Simulation summary

Within GGA-PBEsol, a (001)-oriented monoclinic PbSeO3 surface in P2_1/m (film 19.2 angstroms in thickness) is found to have an electron affinity χ of 2.8 eV. a (001)-oriented rutile HfO2 surface in P4_2/mnm (film 4.8 angstroms in thickness) was studied in revPBE, where its surface formation energy equals 2.1 J/m². rhombohedral Pb2CGe in R3m was studied in PET-MAD-S 1.6 (machine-learned potential), where its volume equals 25 Å³/atom. Within GGA-PBE, tetragonal TaAsO5 in P4/nmm is found to have an effective mass of electrons of 0.51 m₀. Within GGA-PBE, a neutral Ga monovacancy (VGa) (site 2 of 2) in orthorhombic AlGa3As4 in Pmm2 (periodic cell with 32 atoms) (remark: doubtful: the moment doesn't fit the electron count, so bands are partly filled on this k-mesh) is found to have a total magnetic moment per cell of 1.86 μ_B and a maximum local spin moment of 0.266 μ_B. Within GGA-PBE, a (001)-oriented orthorhombic NbTa2C3 surface in Immm (film 9.5 angstroms in thickness) is found to have a surface formation energy of 3.3 J/m². a (100)-oriented tetragonal In5P3As2 surface in I-4m2 (film 6.4 angstroms in thickness) was studied in TPSS, where its ionization potential equals 5.0 eV. tetragonal Pd4SiGe3 in I4mm was studied in LDA (remark: doubtful: it includes the strain energy of another functional's geometry), where its formation energy equals -0.5 eV/atom. a (001)-oriented rock salt LaP surface in Fm-3m (film 18.1 angstroms in thickness) was studied in GGA-PBEsol (remark: doubtful), where its electronic density of states near the Fermi level (within about 0.2 eV) equals 0.069 states/eV per atom. orthorhombic Al3In2P5 in Imm2 was studied in GGA-PBEsol, where its computed band gap E_g equals 1.5 eV. monoclinic NbAlTe4 in P2/m was studied in PBE+D3(BJ), where its volume equals 27 Å³/atom. Within GGA-PBE, a (11-20)-oriented trigonal GeSi4C surface in P3m1 (film 7.2 angstroms in thickness) is found to have an electronic density of states near the Fermi level (within about 0.2 eV) of 0.233 states/eV per atom.